Simulation summary

When a neutral Ru vacancy in LaYRu4 in F-43m (24-atom cell, from the pure elements) is calculated with HSE06 (remark: doubtful: it includes the strain energy of another functional's geometry), the defect formation enthalpy ΔH_f is 1.30 eV.